Q: What does transition-state theory on r2SCAN+rVV10 give for the reaction N-H* + Ru(EtCp)(dmpd) → N-Ru(EtCp)* + Hdmpd (Ru(EtCp)(dmpd) = (2,4-dimethylpentadienyl)(ethylcyclopentadienyl)ruthenium) at a full inhibitor layer of acetic acid (bound by AcOH + NH2* → C2H3O2* + NH3; 4.3 per nm²) on non-crystalline Si3N4 with 4.3 surface NH2 and 4.3 surface NH per square nanometer (1.16 nm² supercell, gas pressure 10 Pa) (remark: not checked against measurements; from a constrained structure, not a true saddle; its edge-sharing tetrahedra may be unusually reactive; one patch of a glass that a learned potential made; the slab has a lower form; with estimated vibrations)?
A: The Ea(from adsorbed state, 250 °C) in the Arrhenius rate law is 2.90 eV, the log10 of the pre-exponential factor for the reaction from the adsorbed state in s⁻¹ at 250 °C is 14.3, the log10 of the first-order rate constant for reaction of the adsorbed species, in s⁻¹, at 250 °C is -13.7, the log10(k_rev/s⁻¹) at 250 °C is 0.0 and the decadic logarithm of the reaction probability per incident molecule at 250 °C is -24.4.

Task: estimate the transition-state theory on r2SCAN+rVV10 result for the reaction Ru(dmbd)(CO)3 → Ru(dmbd)(CO)2* + CO (Ru(dmbd)(CO)3 = tricarbonyl(2,3-dimethylbutadiene)ruthenium) on amorphous MoO3 slab with a surface OH density of 4.1 per nm², modeling the native oxide on molybdenum (1.46 nm² supercell, gas pressure 10 Pa) (remark: this method missed its lab check on sticking probabilities; an approximate top, which may be no true saddle; an electron probably moves on adsorption; its electronic state is in doubt; one patch of a glass that a learned potential made).
Answer: Ea(from adsorbed state, 250 °C) in the Arrhenius rate law 0.98 eV, log10 of the pre-exponential factor for the reaction from the adsorbed state in s⁻¹ at 250 °C 13.4 and log10 of the first-order rate constant for reaction of the adsorbed species, in s⁻¹, at 250 °C 3.9

Task: estimate the transition-state theory on optB88-vdW//r2SCAN+rVV10 result for the reaction Hf(NMe2)4 → C8H23HfN4* + H* (by C-H scission; Hf(NMe2)4 = tetrakis(dimethylamido)hafnium) at a full inhibitor layer of bis(dimethylamino)dimethylsilane (bound by SiMe2(NMe2)2 → SiC6H17N2* + ½ H2; 1.2 per nm²), less one molecule per cell, on bare Pt(111) surface (1.67 nm² supercell, gas pressure 10 Pa) (remark: not checked against measurements; with estimated vibrations).
Answer: Ea(from adsorbed state, 250 °C) in the Arrhenius rate law 1.09 eV, log10 of the first-order rate constant for reaction of the adsorbed species, in s⁻¹, at 250 °C 2.6, log10(k_rev/s⁻¹) at 250 °C 2.1 and decadic logarithm of the reaction probability per incident molecule at 250 °C 0.0

Task: estimate the transition-state theory on optB88-vdW//r2SCAN+rVV10 result for the reaction [C2H3O2]* + Mo(C6H6)2 → [C2H3O2]Mo(C6H6)* + C6H6 at a full inhibitor layer of acetic acid (bound by AcOH → C2H3O2* + ½ H2; 5.6 per nm²), less one molecule per cell, on pristine TiN(100) (1.78 nm² supercell, gas pressure 10 Pa) (remark: not checked against measurements; from a constrained structure, not a true saddle; with estimated vibrations).
Answer: Ea(from adsorbed state, 250 °C) in the Arrhenius rate law 3.42 eV and log10 of the first-order rate constant for reaction of the adsorbed species, in s⁻¹, at 250 °C -20.2

Q: What does transition-state theory on rev-vdW-DF2//r2SCAN+rVV10 give for the reaction Mo(NtBu)2(NMe2)2 → Mo(NtBu)2(NMe2)* + NMe2* (Mo(NtBu)2(NMe2)2 = bis(tert-butylimido)bis(dimethylamido)molybdenum) at a full inhibitor layer of trimethoxy(propyl)silane (bound by Si(nPr)(OMe)3 → SiC5H13O2* + CH2O* + ½ H2; 2.0 per nm²), less one molecule per cell, on bare W(110) surface (1.48 nm² supercell, gas pressure 10 Pa) (remark: not checked against measurements; a higher saddle may lie on the way; an unconfirmed saddle; the reference layer relaxed to a lower form; with estimated vibrations)?
A: The Ea(from adsorbed state, 250 °C) in the Arrhenius rate law is 0.48 eV, the log10 of the first-order rate constant for reaction of the adsorbed species, in s⁻¹, at 250 °C is 8.4, the log10(k_rev/s⁻¹) at 250 °C is 8.9 and the log10 of the site-normalized forward reaction rate in s⁻¹ at 250 °C, treating the reaction as irreversible is 2.8.

Q: What does transition-state theory on r2SCAN+rVV10 give for the reaction HfCp(NMe2)3 → C11H22HfN3* + H* (by C-H scission; HfCp(NMe2)3 = (cyclopentadienyl)tris(dimethylamido)hafnium) at a full inhibitor layer of CF3COOH (bound by CF3COOH → C2O2F3* + ½ H2; 6.3 per nm²), less one molecule per cell, on bare Ru(0001) surface (1.57 nm² supercell, gas pressure 10 Pa) (remark: not checked against measurements; the adsorbed precursor is ionized, so this holds only at about one per cell; with estimated vibrations)?
A: The Ea(from adsorbed state, 250 °C) in the Arrhenius rate law is 1.17 eV, the log10 of the pre-exponential factor for the reaction from the adsorbed state in s⁻¹ at 250 °C is 8.4 and the log10 of the first-order rate constant for reaction of the adsorbed species, in s⁻¹, at 250 °C is -2.9.

Task: estimate the transition-state theory on r2SCAN+rVV10 result for the reaction [C5H7O2]* + Mo(PhEt)2 → [C5H7O2]Mo(PhEt)* + PhEt (Mo(PhEt)2 = bis(ethylbenzene)molybdenum) at a full inhibitor layer of acetylacetone (enol) (bound by Hacac → C5H7O2* + ½ H2; 3.3 per nm²) on bare Mo(110) surface (1.54 nm² supercell, gas pressure 10 Pa) (remark: not checked against measurements; from a constrained structure, not a true saddle; the true top may be higher; with estimated vibrations).
Answer: Ea(from adsorbed state, 250 °C) in the Arrhenius rate law 1.39 eV, log10 of the pre-exponential factor for the reaction from the adsorbed state in s⁻¹ at 250 °C 12.5, log10 of the first-order rate constant for reaction of the adsorbed species, in s⁻¹, at 250 °C -0.9 and decadic logarithm of the reaction probability per incident molecule at 250 °C -18.2

Task: estimate the transition-state theory on HSE06-D3(BJ)//r2SCAN+rVV10 result for the reaction O-H* + Ru(tmm)(CO)3 → O-Ru(CO)3(tmm·H)* (Ru(tmm)(CO)3 = tricarbonyl(trimethylenemethane)ruthenium) on a-HfO2 (6.7 OH/nm²) (1.19 nm² supercell, gas pressure 10 Pa) (remark: r2SCAN+rVV10 missed its lab check on sticking probabilities; one patch of a glass that a learned potential made).
Answer: Ea(from adsorbed state, 250 °C) in the Arrhenius rate law 1.42 eV, log10 of the first-order rate constant for reaction of the adsorbed species, in s⁻¹, at 250 °C -2.4, log10(k_rev/s⁻¹) at 250 °C 3.8 and log10 of the site-normalized forward reaction rate in s⁻¹ at 250 °C, treating the reaction as irreversible -6.0